First-principles data

| formula | symmetry | theory | highest polar longitudinal frequency [cm-1] |
|---|---|---|---|
| monoclinic BiVO4 | C2, No. 5 | DFT (r2SCAN) | 922 |